| formula | space group | system | experiment | method | result |
|---|---|---|---|---|---|
| Na4P2Se6 | Cmce | - | - | an independent-particle absorption spectrum (r2SCAN+rVV10, shifted to HSE06's gap) | birefringence at a wavelength of 589 nm 0.167; optical constant n at 589 nm 2.43; theoretical absorption onset relative to the band gap 0.20 eV |
| Sn<sub>3</sub>K<sub>2</sub>S<sub>6</sub> | C2/m | - | - | an independent-particle absorption spectrum (r2SCAN+rVV10, shifted to HSE06's gap) | birefringence at a wavelength of 589 nm 0.803; theoretical absorption onset relative to the band gap 0.26 eV |
| B<sub>4</sub>P<sub>4</sub>N<sub>4</sub>Se<sub>3</sub> | Cm | - | - | an independent-particle absorption spectrum (r2SCAN, shifted to HSE06's gap) | birefringence at a wavelength of 589 nm 0.089; optical constant n at 589 nm 2.15; theoretical absorption onset relative to the band gap 0.22 eV |
| ZnMg<sub>2</sub>BN<sub>3</sub> | R3m | - | - | an independent-particle absorption spectrum (r2SCAN+rVV10, shifted to HSE06's gap) | birefringence at a wavelength of 589 nm 0.155; optical constant n at 589 nm 2.24; theoretical absorption onset relative to the band gap 0.02 eV |
| ZnTe<sub>2</sub>O<sub>5</sub> | Pbcn | - | - | an independent-particle absorption spectrum (r2SCAN, shifted to HSE06's gap) | birefringence at a wavelength of 589 nm 0.080; optical constant n at 589 nm 2.21; theoretical absorption onset relative to the band gap 0.48 eV |
| SnIn<sub>2</sub>I<sub>4</sub> | Cmmm | - | - | an independent-particle absorption spectrum (r2SCAN+rVV10, shifted to HSE06's gap) | birefringence at a wavelength of 589 nm 0.047; optical constant n at 589 nm 2.91; theoretical absorption onset relative to the band gap 0.52 eV |
| ZrCs<sub>4</sub>Te<sub>3</sub>Se | R3c | - | - | an independent-particle absorption spectrum (r2SCAN+rVV10, shifted to HSE06's gap) | birefringence at a wavelength of 589 nm 0.080; optical constant n at 589 nm 2.29; theoretical absorption onset relative to the band gap 0.00 eV |
| AuNa<sub>2</sub>Sb | Cmcm | - | - | an independent-particle absorption spectrum (r2SCAN+rVV10, shifted to HSE06's gap) | birefringence at a wavelength of 589 nm 2.487; optical constant n at 589 nm 4.17; theoretical absorption onset relative to the band gap 0.37 eV |
| antimony selenoiodide (SbSeI) | C2/m | gap: own, wavelength: 589, thickness: 500 | - | r2SCAN+D4 | birefringence at a wavelength of 589 nm 2.074 |
| lithium orthothiosilicate (Li<sub>4</sub>SiS<sub>4</sub>) | Pnma | - | - | an independent-particle absorption spectrum (r2SCAN, shifted to HSE06's gap) | birefringence at a wavelength of 589 nm 0.043; optical constant n at 589 nm 2.06; theoretical absorption onset relative to the band gap 0.53 eV |
| gamma′-GaSe | R-3m | - | GaSe (phase not stated): size of the birefringence 0.35 (single crystal, approximate), refractive index 3 (at 514 nm) | an independent-particle absorption spectrum (r2SCAN+rVV10, shifted to HSE06's gap) | birefringence at a wavelength of 589 nm 0.038; optical constant n at 589 nm 2.89; theoretical absorption onset relative to the band gap 0.24 eV |
| Ag3TeS3I | R3m | - | - | an independent-particle absorption spectrum (r2SCAN+rVV10, shifted to HSE06's gap) | birefringence at a wavelength of 589 nm 0.144; optical constant n at 589 nm 3.09; theoretical absorption onset relative to the band gap 0.23 eV |
| BeInGaF4 | Pnma | - | - | an independent-particle absorption spectrum (r2SCAN, shifted to HSE06's gap) | birefringence at a wavelength of 589 nm 0.342; optical constant n at 589 nm 2.04; theoretical absorption onset relative to the band gap 0.28 eV |
| Li3SrAlTe4 | P-43m | - | - | an independent-particle absorption spectrum (r2SCAN, shifted to HSE06's gap) | birefringence at a wavelength of 589 nm 0.000; optical constant n at 589 nm 2.32; theoretical absorption onset relative to the band gap 0.39 eV |
| ordered Hf<sub>0.75</sub>Zr<sub>0.25</sub>OSe | R3 | - | - | an independent-particle absorption spectrum (r2SCAN, shifted to HSE06's gap) | birefringence at a wavelength of 589 nm 0.017; optical constant n at 589 nm 2.84; theoretical absorption onset relative to the band gap 0.72 eV |
| copper gallium oxide (CuGaO<sub>2</sub>) | Pna2<sub>1</sub> | - | - | an independent-particle absorption spectrum (r2SCAN+rVV10, shifted to HSE06's gap) | birefringence at a wavelength of 589 nm 0.713; optical constant n at 589 nm 2.63; theoretical absorption onset relative to the band gap 0.20 eV |